Computed values

Compound & Space group & System & Functional & Remark & Result & experimental value \\
\hline
SnTiS & #156 & - & MACE-MPA-0 (machine-learned potential) & - & volume per atom 19.9 Å3/atom & - \\
β-cristobalite SiO2 & #122 & - & GGA-PBEsol & - & length of lattice vector a 4.967 angstrom; c-axis length 7.359 angstrom; mass density 2.198 g cm⁻³; average nearest-neighbor distance 1.631 angstrom & a = 5.07, c = 7.17 Å (β-cristobalite); SiO2 (phase not stated): density = 2.65 g/cm³ (crystalline) \\
InGaAlSb3 & P3m1 & -1.2% biaxial strain in the (0001) plane & GGA-PBEsol & - & elastic strain energy 3.383 meV per atom; average in-plane stress (tensile positive) -1.317 GPa & - \\
Hf2Zr3O10 & R-3m & -1.5% biaxial strain in the (11-20) plane & GGA-PBE & - & CBM effective mass 0.87 mₑ & - \\
TiBaO2S & #6 & -2.4% uniaxial strain along [010] & GGA-PBE & - & hole effective mass (harmonic mean over directions) 0.707 mₑ; elastic strain energy 3.085 meV per atom; σ (uniaxial, tension positive) -2.176 GPa & - \\
HfSi5C6 & R3 & - & rev-vdW-DF2 & - & hole effective mass (harmonic mean over directions) 1.111 mₑ & - \\
ordered Ga0.4Al0.6Sb & #5 & - & GGA-PBEsol & - & volume per atom 28.9 Å3/atom & - \\
Al3Zr10P3 & #189 & - & SevenNet-0 (machine-learned potential) & without LO-TO splitting & maximum zone-center phonon frequency (no LO-TO splitting) 305 1/cm & - \\
Ce2SnSiO8 & I-4m2 & -1% biaxial strain in the (110) plane & GGA-PBE & - & elastic strain energy 1.554 meV per atom; average in-plane stress (tensile positive) -1.753 GPa & - \\
GaPN2O & #8 & -3% biaxial strain in the (001) plane & SevenNet-0 (machine-learned potential) & - & volume per atom 11.7 Å3/atom & - \\
Zr2Ta2WRe & C2/m & - & r²SCAN & - & volume per atom 19.0 Å3/atom & - \\
Te-I & - & - & PET-OMat-S (machine-learned potential) & - & lowest optical phonon frequency at Γ (imaginary shown as negative) 78.72 1/cm & - \\
Sn2CdPb3S6 & #65 & - & r²SCAN & - & volume per atom 25.0 Å3/atom & - \\
TaWS4 & - & sheet & GGA-PBE & - & vacuum work function 5.83 eV & - \\
Ti2CsP2 & #139 & - & MACE-MPA-0 (machine-learned potential) & - & ΔHf -0.80 eV per atom & - \\
Bi3SbTe6 & R-3m & - & PET-OMat-S+D3(BJ) (machine-learned potential) & - & bulk modulus K 38 GPa & - \\